Simulation summary

At the DFT (r2SCAN) level, a neutral vacancy on the Ag sublattice (site 2 of 2) in Ag6 Au1 Pd1 (No. 187) (24-atom supercell, referenced to the pure elements) shows a formation energy of 1.0 eV.
According to DFT-PBEsol, a neutral Al-on-Ge antisite defect in Al1 Fe2 Ge1 (No. 123) (32-atom supercell, referenced to the pure elements) has a formation energy of -0.5 eV.
At the PET-MAD-S 1.6 (machine-learned potential) level, a neutral B interstitial defect in Mg1 N1 Zr3 (No. 47) (30-atom supercell, referenced to the pure elements) shows a formation energy of -0.4 eV.
According to DFT-PBEsol, a neutral Hg-on-As antisite defect in As2 Hg1 Sn1 (No. 122) (32-atom supercell, referenced to the pure elements) has a formation energy of 0.7 eV.
According to DFT-PBEsol, a neutral vacancy on the Cr sublattice (site 3 of 3) in Cr5 S8 (No. 12) (Cr-rich limit, 26-atom supercell) (remark: not the ground state) has a formation energy of 2.5 eV.
According to DFT-PBEsol, a neutral Ag-on-Pt antisite defect in Ag1 Pt1 Y2 (No. 123) (32-atom supercell, referenced to the pure elements) has a formation energy of 1.6 eV.
According to DFT-PBEsol, a neutral O interstitial defect in Te4 Tl4 Zr1 (No. 12) (27-atom supercell, referenced to the pure elements) has a formation energy of -2.1 eV.
According to DFT-PBEsol, a neutral Ni vacancy (site 1 of 3) in Co5Pd4Ni3 (Cm) (36-atom cell, from the pure elements) has a formation energy of 1.8 eV.
According to PET-OMAD-S (machine-learned potential), a neutral vacancy on the Ba sublattice in Ba1 Ir1 Zr1 (No. 129) (24-atom supercell, referenced to the pure elements) has a formation energy of 1.6 eV.
According to DFT-PBEsol, a neutral W vacancy in NbWTi2C4 (R-3m) (32-atom cell, from the pure elements) has a formation energy of 4.2 eV.
According to hybrid DFT (HSE06), a neutral Co vacancy (6-fold site) in Ti4Co7Ge6 (Im-3m) (34-atom cell, from the pure elements) (remark: doubtful: it includes the strain energy of another functional's geometry) has a formation energy of 1.9 eV.
According to PET-OMAD-S (machine-learned potential), a neutral vacancy on the Hf sublattice (next to 4 Se and 2 Te) in Hf1 Se1 Te1 (No. 8) (27-atom supercell, referenced to the pure elements) (remark: doubtful: it includes the strain energy of another functional's geometry) has a formation energy of 5.5 eV.
At the hybrid DFT (HSE06) level, a neutral vacancy on the Ag sublattice in Ag1 O4 Pt1 Sc1 (No. 74) (28-atom supercell, referenced to the pure elements) (remark: doubtful: it includes the strain energy of another functional's geometry) shows a formation energy of 1.8 eV.
At the hybrid DFT (HSE06) level, a neutral vacancy on the Mg sublattice (14-fold site) in Mg4 Zn3 (No. 191) (Zn-rich limit, 42-atom supercell) (remark: doubtful: it includes the strain energy of another functional's geometry) shows a formation energy of 0.7 eV.
According to DFT (r2SCAN), a neutral vacancy on the Ge sublattice in Ge1 Li2 Mg1 Te4 (No. 82) (32-atom supercell, referenced to the pure elements) has a formation energy of 2.9 eV.
At the DFT-PBEsol level, a neutral O interstitial defect in Hf2 Mg3 N6 Ta1 (No. 12) (36-atom supercell, referenced to the pure elements) shows a formation energy of 0.1 eV.
At the DFT (r2SCAN) level, a neutral Ac vacancy in LiAcSbH (P3m1) (32-atom cell, from the pure elements) shows a formation energy of 7.3 eV.
According to PET-OMat-S (machine-learned potential), a neutral vacancy on the Ta sublattice in Co2 Mn1 Ta1 (No. 225) (32-atom supercell, referenced to the pure elements) has a formation energy of 2.7 eV.
At the SevenNet-0 (machine-learned potential) level, a neutral O interstitial defect in Sb1 Te1 Y2 (No. 166) (28-atom supercell, referenced to the pure elements) shows a formation energy of -4.3 eV.
At the BEEF-vdW level, a neutral vacancy on the Se sublattice (site 1 of 5) in a sheet of Hf2 S1 Se5 Ta1 (27-atom supercell, referenced to the pure elements) (remark: doubtful: it includes the strain energy of another functional's geometry) shows a formation energy of 2.9 eV.
At the r2SCAN+D3(BJ)-ATM level, a neutral vacancy on the Ga sublattice (site 1 of 4) in As8 Ga9 N1 (No. 157) (36-atom supercell, referenced to the pure elements) (remark: doubtful) shows a formation energy of 3.3 eV.
At the r2SCAN-L level, a neutral vacancy on the N sublattice (next to 6 Ti) in C2 Hf2 N5 Ti5 (No. 2) (28-atom supercell, referenced to the pure elements) (remark: doubtful: it includes the strain energy of another functional's geometry) shows a formation energy of 3.2 eV.
At the DFT (r2SCAN) level, a neutral vacancy on the N sublattice (site 1 of 4) in Ga1 N8 Sc1 Y6 (No. 10) (32-atom supercell, referenced to the pure elements) shows a formation energy of 3.1 eV.
According to hybrid DFT (HSE06), a neutral vacancy on the Ga sublattice in Ga2 La6 N1 O1 (No. 225) (30-atom supercell, referenced to the pure elements) (remark: doubtful: it includes the strain energy of another functional's geometry) has a formation energy of 3.6 eV.
According to DFT-PBEsol, a neutral Cu-on-Sc antisite defect in Co1 Cu1 In1 Sc1 (No. 216) (32-atom supercell, referenced to the pure elements) (remark: doubtful) has a formation energy of 1.6 eV.
According to DFT-PBEsol, a neutral Al-on-Ga antisite defect (site 3 of 3) in Al2 As6 B1 Ga3 (No. 156) (48-atom supercell, referenced to the pure elements) has a formation energy of -0.2 eV.
According to hybrid DFT (HSE06), a neutral Au vacancy in Mg4Rh2AuCu (R-3m) (32-atom cell, from the pure elements) (remark: doubtful: it includes the strain energy of another functional's geometry) has a formation energy of 1.3 eV.
At the hybrid DFT (HSE06) level, a neutral vacancy on the Au sublattice (next to 4 Ag and 8 Au) in Ag1 Au6 V1 (No. 123) (32-atom supercell, referenced to the pure elements) (remark: doubtful: it includes the strain energy of another functional's geometry) shows a formation energy of -0.2 eV.
According to hybrid DFT (HSE06), a neutral Se-on-Si antisite defect in Se2 Si2 Ti1 Zr1 (No. 99) (24-atom supercell, referenced to the pure elements) (remark: doubtful: it includes the strain energy of another functional's geometry) has a formation energy of 0.7 eV.
According to OFR2, a neutral As-on-Ni antisite defect in As1 Nb4 Ni1 (No. 124) (24-atom supercell, referenced to the pure elements) (remark: doubtful: it includes the strain energy of another functional's geometry) has a formation energy of -1.1 eV.
At the hybrid DFT (HSE06) level, a neutral Cd-on-Hg antisite defect (next to 1 Se and 3 Te) in Cd4 Hg2 Se1 Te5 (No. 156) (36-atom supercell, referenced to the pure elements) shows a formation energy of -0.7 eV.
At the DFT-PBEsol level, a neutral H interstitial defect in Co7 Pd1 (No. 187) (Co-rich limit, 24-atom supercell) shows a formation energy of -0.1 eV.